Calculated properties

According to TASK, interstitial H near the Si₃N₄/GaN interfaces on both polar faces (interface 1: amorphous Si₃N₄ on the (0001) Ga-terminated face of GaN, site 2.7 Å into the Si₃N₄, bonded to 1 N at q = +2, to 1 Si at q = -1) (remark: one site in one model; shallow levels aren't counted; the defect moves or rebonds away from this site; its depth differs with its charge) has a stable defect charge at E_F − E_V = 0, with E_V that of GaN of 1 e and a stable charge state at the CBM of GaN of -1 e.